RPBE//rev-vdW-DF2 run on *SiH2Br → *SiH2 + *Br over Mo(110) (remark: not checked against measurements) finished: reaction energy (each species adsorbed separately) = -0.93 eV
rev-vdW-DF2 run on the reaction RuHCl3* → RuCl3* + H* on Ru(0001) (remark: this method puts whole depositions too far uphill) finished: reaction energy (each species adsorbed separately) = 0.18 eV
r2SCAN+rVV10 run on methylated a-SiO2 (SiOCH model) with 2.8 Si-CH3 and 1.4 OH per nm², reaction O-H* + Hf(NMe2)4 → O-Hf(NMe2)3* + HNMe2 (Hf(NMe2)4 = tetrakis(dimethylamido)hafnium) at a full inhibitor layer of bis(dimethylamino)dimethylsilane (bound by SiMe2(NMe2)2 + H* → SiC4H12N* + C2H7N; 0.7 per nm²), 1.45 nm² cell (remark: not checked against measurements; one patch of a glass that a learned potential made; the slab may have a lower form) finished: reaction energy (from the separated reactants to the adsorbed products) = -1.61 eV, reaction energy (from the separated reactants to the separated products) = -0.81 eV
r2SCAN+rVV10 run on a-Si3N4 with 4.3 NH2/nm² and 4.3 NH/nm², reaction [C5H7O2]* + Mo(C6H6)2 → [C5H7O2]Mo(C6H6)* + C6H6 at a full inhibitor layer of acetylacetone (enol) (bound by Hacac + NH2* → C5H7O2* + NH3; 3.4 per nm²), less one molecule per cell,, 1.16 nm² cell (remark: not checked against measurements; a structure isn't fully relaxed; its edge-sharing tetrahedra may be unusually reactive; one patch of a glass that a learned potential made; the slab has a lower form) finished: reaction energy (from the separated reactants to the separated products) = 0.41 eV
optB88-vdW//rev-vdW-DF2 run on the reaction CoCp(CO)2* + O* → Co(cyclo[CCHCHCHCH])(CO)2* + OH* on Co(0001) (remark: this method puts whole depositions too far uphill) finished: reaction energy (each species adsorbed separately) = 0.30 eV
optB88-vdW//r2SCAN+rVV10 run on amorphous HfO2 with 6.7 OH per nm², reaction O-H* + Hf(MeCp)2Me2 → O-Hf(MeCp)Me2* + MeCpH (Hf(MeCp)2Me2 = dimethylbis(methylcyclopentadienyl)hafnium) at a full inhibitor layer of bis(dimethylamino)dimethylsilane (bound by SiMe2(NMe2)2 + H* → SiC4H12N* + C2H7N; 1.7 per nm²), less one molecule per cell,, 1.19 nm² cell (remark: not checked against measurements; a surface atom is drawn up, over an unknown barrier; one patch of a glass that a learned potential made) finished: reaction energy (from the separated reactants to the adsorbed products) = -0.73 eV, reaction energy (from the separated reactants to the separated products) = 0.28 eV
optB88-vdW//rev-vdW-DF2 run on CH2NH(ads) → CHNH(ads) + H(ads) on CoSi(100) with mixed Co/Si termination (remark: not checked against measurements) finished: reaction energy (each species adsorbed separately) = 0.51 eV
r2SCAN+rVV10//rev-vdW-DF2 run on reaction Ru(chd)(CO)2* → Ru(CO)2* + chd* on Ru/Si-terminated CsCl-type RuSi(110), chd: 1,3-cyclohexadiene (remark: this method puts whole depositions too far uphill) finished: reaction energy (each species adsorbed separately) = 0.10 eV
rev-vdW-DF2 run on elementary step *PtF2 + *H → *PtF + *HF on the Si-terminated (011) surface of PtSi (b < a < c setting) (remark: this method puts whole depositions too far uphill) finished: reaction energy (each species adsorbed separately) = -0.39 eV
rev-vdW-DF2 run on CH3C(CH2)OH(ads) → CH3C(CH)OH(ads) + H(ads) on CoAl(110) with mixed Al/Co termination (remark: not checked against measurements) finished: reaction energy (each species adsorbed separately) = -0.34 eV
rev-vdW-DF2 run on elementary step CHCCHCHCCHO* + * → CHCCHCHC* + HCO* on W(110) (remark: not checked against measurements) finished: reaction energy (each species adsorbed separately) = -0.42 eV
rev-vdW-DF2 run on the reaction SiF2I2* → SiF2I* + I* on Si-terminated IrSi(011) (axes b < a < c) (remark: not checked against measurements) finished: reaction energy (each species adsorbed separately) = -1.86 eV
RPBE//rev-vdW-DF2 run on reaction Co(iPr-amd)* + H* → Co* + HiPr-amd* on Si-terminated CoSi2(111), HiPr-amd: N,N'-diisopropylacetamidine, iPr-amd: N,N'-diisopropylacetamidinate (remark: this method puts whole depositions too far uphill) finished: reaction energy (each species adsorbed separately) = 0.49 eV
RPBE//rev-vdW-DF2 run on the reaction chd* → cyclo[CH2CHCHCHCHCH]* + H* on Mo/N-terminated β-Mo2N(001), chd: 1,3-cyclohexadiene (remark: not checked against measurements) finished: reaction energy (each species adsorbed separately) = -0.07 eV
RPBE//rev-vdW-DF2 run on *SiCl3N(CH3)2 → *N(CH3)2 + *SiCl3 on the Si-terminated (112) facet of tetragonal-phase WSi2 (remark: not checked against measurements) finished: reaction energy (each species adsorbed separately) = -1.37 eV
RPBE//r2SCAN+rVV10 run on H-covered Si(001)-(2×1) with rebonded SB step edges, apart from the reacting sites, reaction SiH2(g) → SiH2* (addition to dangling bonds; the Si atom bridges the two sites) at the two atoms of the upper terrace's last dimer (bare Si and bare Si), 4.73 nm² cell (remark: not checked against measurements; a structure isn't fully relaxed) finished: reaction energy (from the separated reactants to the product) = -3.21 eV
optB88-vdW//rev-vdW-DF2 run on dissociation of adsorbed CHOH into adsorbed CH and OH on the Si-terminated NbSi2(10-12) surface (remark: not checked against measurements; the surface itself rearranges) finished: reaction energy (each species adsorbed separately) = -1.91 eV
r2SCAN+rVV10//rev-vdW-DF2 run on the reaction Al(hfac)I* → AlI* + hfac* on Al-terminated θ-CuAl2(001), hfac: hexafluoroacetylacetonate (remark: this method puts whole depositions too far uphill; the surface itself rearranges) finished: reaction energy (each species adsorbed separately) = 0.38 eV
RPBE//rev-vdW-DF2 run on CH2N(ads) → HCN(ads) + H(ads) on Al3Sc(111) with mixed Al/Sc termination (remark: not checked against measurements) finished: reaction energy (each species adsorbed separately) = 0.44 eV
rev-vdW-DF2//r2SCAN+rVV10 run on bare copper(111), reaction C6H6 → C6H5* + H* (by C-H scission), 0.88 nm² cell (remark: not checked against measurements) finished: reaction energy (from the separated reactants to the adsorbed products) = 0.43 eV
rev-vdW-DF2 on r2SCAN+rVV10 geometries run on amorphous Na2Si2O5 network, reaction Si-O + H2O → Si-OH + H-O of one molecule with one Si-O bond, lowest found in a search over such bonds (remark: the same calculation in r2SCAN+rVV10 missed its lab check on reaction energies; a learned potential made the glass; the search is unsure in glasses with a metal) finished: reaction energy (from the free gas and the empty glass, negative if favourable) = -1.21 eV
rev-vdW-DF2//r2SCAN+rVV10 run on bare TiN(100), reaction RuCp2 → C10H9Ru* + H* (by C-H scission, on the surface's metal atoms; RuCp2 = bis(cyclopentadienyl)ruthenium) at a full inhibitor layer of trimethoxy(propyl)silane (bound by Si(nPr)(OMe)3 → SiC5H13O2* + CH3O*; 1.7 per nm²), 1.78 nm² cell (remark: not checked against measurements) finished: reaction energy (from the separated reactants to the adsorbed products) = 1.95 eV
rev-vdW-DF2 run on the reaction Ni(CH2CHCH2)(Cp)* + H* → Ni(Cp)* + CH3CHCH2* on Al/Ni-terminated NiAl(110) (remark: this method puts whole depositions too far uphill) finished: reaction energy (each species adsorbed separately) = -1.52 eV
r2SCAN+rVV10 run on amorphous hydrogenated silicon carbonitride (a-SiCN:H) containing 39 at.% hydrogen (Si36N22C28H54 model), reaction Si-C + H2 → Si-H + H-C of one molecule with one Si-C bond, at one 1.85 Å bond picked as typical, with the attacked Si bonded to 1 H, 1 N and 2 C, and the leaving C to 1 H and 3 Si at angles of 106°, 110° and 116° to the bond (remark: this method missed its lab check on reaction energies; the glass is a bond-switching model) finished: reaction energy (from the free gas and the empty glass, negative if favourable) = 1.56 eV